DFT results

crystal & symmetry & theory & result \\
\hline
monoclinic Sr$_2$GaNbO$_6$ & C2/m, #12 & DFT-r2SCAN & density 5.87 g/cm³ \\
orthorhombic La$_2$AgIn & Pmm2, #25 & DFT-r2SCAN & field gradient Vzz (Ag) 3.83 ×10²¹ V/m²; field gradient's asymmetry (Ag) 0.32; field gradient Vzz (In) 6.10 ×10²¹ V/m²; field gradient's asymmetry (In) 0.40; quadrupole coupling size (In) 114 MHz; highest NQR line (In) 18.7 MHz \\
RbAgTiBr6 & P312 & r2SCAN + spin-orbit coupling & valence spin splitting 19 meV; conduction spin splitting 0.00 meV \\
triclinic Bi$_2$V$_3$(PO$_4$)$_6$ & P1, #1 & r2SCAN+U & mean electron effective mass 21.00 electron masses \\